First-principles data

| Crystal | Symmetry | Case | Functional | Work function [eV] |
|---|---|---|---|---|
| HoCuSi | P63/mmc | (0001) surface, ending in half a plane of Ho over CuSi | DFT (r2SCAN) | 2.11 |
| LaAg$_{3}$Al$_{2}$ | P6/mmm | (0001) surface plane, LaAl$_{2}$ termination above 3 Ag | DFT (r2SCAN) | 3.48 |
| Hf$_{3}$Si$_{2}$ | P4/mbm | (100) surface plane, a half layer of Hf termination above Si | DFT (r2SCAN) | 3.75 |
| ScTeSe$_{4}$ | C2/m | (310) surface plane, a half layer of Te termination above Se | r2SCAN+rVV10 | 5.17 |